Calculations on rhombohedral Cs4Nb20S41 (No. 160) with r²SCAN+rVV10 yield a ΔE_f of -1.32 eV/atom.